AgYTe2 [P3m1] by r2SCAN+rVV10 → maximum eigenvalue of the hole effective-mass tensor 0.73 m0, separation ΔE between the top valence band and the next lower band at the hole band edge 0.00 eV, smallest splitting between the lowest and next conduction bands near the conduction band minimum 1.35 eV, minimum energy spacing between the highest and second-highest valence bands near the band edge 0.00 eV
Sr2AlSbO6 [Fm-3m] by DFT (r2SCAN) → maximum eigenvalue of the hole effective-mass tensor 1.71 m0, separation ΔE between the top valence band and the next lower band at the hole band edge 0.00 eV, minimum same-k energy spacing from the lowest conduction band to the next near the conduction band minimum 2.90 eV, minimum energy spacing between the highest and second-highest valence bands near the band edge 0.00 eV